DFT results

| compound | system | functional | remark | ¹⁷O QCC (C_Q) [MHz] | electric-field-gradient (EFG) asymmetry η |
|---|---|---|---|---|---|
| a-InGaZnO4 model prepared by cooling at 3 K/ps | O atom (bonded to 3 In; 3.74 Å from the defect) at interstitial H (charge -1; as a hydroxyl; nearest metals Zn at 2.3 Å, Ga at 2.3 Å, In at 2.5 Å, Ga at 2.8 Å and In at 2.8 Å) | DFT (r2SCAN) | such values missed their lab check; a learned potential made the glass; it may ionize in a larger cell; metals trap two of the electrons, and in HSE06 such forms are almost never as stable as charge +1 | 4.34 | 0.49 |